We ran DFT-r2SCAN on La<sub>2</sub>CoGe in #59 and found that its average volume per atom is 26.2 Å³ per atom.